Computed values

TaSn4S10 (P-3m1) by rVV10 => cell volume per atom 22.9 Å³ per atom
ordered NaMg0.5Cd0.5 (P6_3/mmc) by vdW-DF-cx => cell volume per atom 27.3 Å³ per atom
Pb2ZnSe3 (Immm) by PET-OMat-S (machine-learned potential) => cell volume per atom 26.4 Å³ per atom
ordered Hg0.5Zn0.5O (Cmmm), +1.2% [100] uniaxial strain by MACE-MPA-0 (machine-learned potential) => cell volume per atom 16.1 Å³ per atom